First-principles data

Task: estimate the r2SCAN+U result for tetragonal SrLaNiRuO4 in I-4m2, No. 119.
Answer: atomic volume 14 Å3/atom